At the HISS level, Al2Ti5 (space group C2/m, no. 12) (under 6 GPa pressure) (remark: doubtful: the average over energy may be far from the value at the Fermi level itself, and can even change the other way) shows a D(E) averaged from about 0.2 eV below to about 0.2 eV above E_F of 0.509 states/eV per atom.

According to r2SCANh+SOC, CaCd7O8 (space group P3m1) has a calculated band gap of 1.33 eV.

At the PET-OMAD-S (machine-learned potential) level, ISbSr2 (space group R-3m, no. 166) shows an elastic constant C44 of 14.09 GPa, an isotropic Poisson ratio (VRH) of 0.235, an isotropic aggregate V_P of 2.913 km s⁻¹, a shear sound speed (polycrystalline) of 1.714 km s⁻¹ and a Debye temperature from elastic constants of 167.9 K.

According to PBEsol, Ta2Pb2CGe3 (space group Pmm2) (remark: without LO-TO splitting) has a highest Γ-point phonon frequency of 667 1/cm.